{"compound": "hydroxyl-covered m-HfO2(-111) with terminal OH at 2.3/nm², bridging OH at 2.3/nm² and H2O at 2.3/nm²", "system": "Ga atom (in C2H6Ga; bonded to 2 C, and to 2 O of the surface) of the adsorbed product of the step O-H* + GaMe3 → O-GaMe2* + CH4, areal coverage of 0.76 per square nanometer", "method": "r2SCAN+rVV10", "remark": "the product may have lower forms", "gallium–carbon bond length [Å]": 1.96, "minimum adsorbate–substrate bond length d(Ga–O) [Å]": 1.92, "maximum bond length r_max(Ga–O_surf) [Å]": 1.99, "vertical position with respect to the top non-H surface atom prior to adsorption [Å]": 1.0}